Q: What does WC give for monoclinic B4N3P in Cm, #8?
A: The directionally averaged hole effective mass (harmonic mean) is 0.347 m0.

Q: What does r²SCAN give for monoclinic SnSiO4 in Cc, #9 (remark: doubtful)?
A: The directionally averaged hole effective mass (harmonic mean) is 3.785 m0.

Task: estimate the GGA-PBEsol result for rhombohedral Cd2Zn3S5 in R3m, #160.
Answer: directionally averaged hole effective mass (harmonic mean) 0.408 m0

Q: What does revPBE give for spinel silicon nitride (16 GPa)?
A: The directionally averaged hole effective mass (harmonic mean) is 0.737 m0.

Q: What does GGA-PBEsol give for tetragonal Ba3ZrTi2O9 in P4mm, #99 (10 GPa) (remark: doubtful)?
A: The directionally averaged hole effective mass (harmonic mean) is 1.207 m0.

Task: estimate the mBJ result for SnSi3O8 in P-4 (remark: doubtful).
Answer: directionally averaged hole effective mass (harmonic mean) 7.001 m0

Q: What does GGA-PBEsol give for In4P3As in Cm (remark: doubtful: the gap is so narrow that the bands may be inverted)?
A: The directionally averaged hole effective mass (harmonic mean) is 0.068 m0.

Q: What does mBJ give for NaOH in R3m (+1.5% shear strain between [0001] and [11-20]) (remark: doubtful)?
A: The directionally averaged hole effective mass (harmonic mean) is 2.829 m0.

Task: estimate the GGA-PBE result for orthorhombic SnGeTi2O8 in Pmmm, #47 (+1.6% strain along [001], no Poisson relaxation).
Answer: directionally averaged hole effective mass (harmonic mean) 1.698 m0

Task: estimate the GGA-PBE result for rhombohedral BiIn3O6 in R3, #146.
Answer: directionally averaged hole effective mass (harmonic mean) 2.575 m0

Q: What does PW91 give for tetragonal Y2ScInN4 in I-4m2, #119?
A: The directionally averaged hole effective mass (harmonic mean) is 0.429 m0.

Q: What does GFN1-xTB (tight binding) give for rhombohedral GeSi4 in R3m, #160 (-0.75% equibiaxial strain in (0001))?
A: The directionally averaged hole effective mass (harmonic mean) is 0.276 m0, the E(ε) − E(0) is 1.382 meV/atom and the mean in-plane stress σ∥ (positive = tensile) is -1.340 GPa.

Task: estimate the GGA-PBE result for tetragonal GeSi3O8 in P-4, #81 (+3% [100] uniaxial strain) (remark: doubtful).
Answer: directionally averaged hole effective mass (harmonic mean) 4.304 m0

Task: estimate the GGA-PBE result for orthorhombic Ba3Ti2SnO9 in Cmmm, #65 (remark: doubtful).
Answer: directionally averaged hole effective mass (harmonic mean) 1.268 m0

Task: estimate the GGA-PBEsol result for BaPbTi2O6 in P4/mmm (on the lattice of BaPbSn2O6) (remark: doubtful).
Answer: directionally averaged hole effective mass (harmonic mean) 1.570 m0

Task: estimate the mBJ result for CHf2O6 in C2.
Answer: directionally averaged hole effective mass (harmonic mean) 2.916 m0